Calculated properties

Crystal; Space group; System; observed; Functional; Remark; Result
ordered CuGa₀.₅Al₀.₅Se₂; I4̄, tetragonal; -; -; r²SCAN; -; "density 5.17 g/cm³; energy above competing phases 1 meV/atom; cohesive energy 3.71 eV/atom"
SrBi₃Fe₃TiO₁₂; P1, triclinic; -; -; r2SCAN+U; -; "shear modulus 53 GPa; Young's modulus 139 GPa"
antiferrodistortive STO; -; -; -; DD-r2SCANH with spin-orbit coupling; -; excess of the least direct gap over the band gap by DD-r2SCANH 0.00 eV
LiGdZn₂Ge₂; P3̄m1, trigonal; -; -; r²SCAN; -; "density 6.84 g/cm³; energy above competing phases -20 meV/atom; cohesive energy 3.26 eV/atom; states at Fermi level 0.13 per eV per atom"
wurtzite-stannite Cu2CdGeS4; Pmn21; -; density 4.595 g/cm³ (wurtz-stannite, 300 K, X-ray); r²SCAN; -; "density 4.62 g/cm³; energy above competing phases -4 meV/atom; cohesive energy 3.59 eV/atom"
Ba16FeGe15Si16; R3; -; -; r²SCAN; -; magnetic moment 0.00 μB/atom
VP₄ (vanadium tetraphosphide); C2/c, monoclinic; carbon interstitial (Cᵢ); -; r²SCAN; with the framework broken; binding energy of one added C atom -2.58 eV
RuSi2; Cmce; -; -; r2SCAN, harmonic; -; "lowest optical phonon at Γ (negative if imaginary) by r2SCAN 145 cm⁻¹; highest phonon at Γ without the LO shift by r2SCAN 476 cm⁻¹; lowest phonon among the waves that double the cell (negative if imaginary) by r2SCAN 85 cm⁻¹; most imaginary phonon (negative, or 0 if there is none) by r2SCAN 0 cm⁻¹; top of the phonon spectrum by r2SCAN 477 cm⁻¹; mean phonon frequency by r2SCAN 302 cm⁻¹"
gamma-molybdenum monocarbide; P6̄m2, hexagonal; (112̄0) surface; MoC (phase not stated): work function 3.8 eV; r²SCAN; -; work function 4.22 eV
SrCaYBiO₆; P1̄, triclinic; -; -; r²SCAN; -; "density 6.03 g/cm³; energy above competing phases 4 meV/atom; cohesive energy 5.38 eV/atom"
Na3GeTe3; C2/c; -; -; r2SCAN+rVV10; -; formation energy -0.76 eV/atom
Bi7VSb24Se48; Cm; -; -; r2SCAN+rVV10; the magnetic order is undecided; "largest atomic moment 2.01 μB; magnetisation 0.01 T; lead of parallel spins over the best other order 0.0 meV per magnetic atom"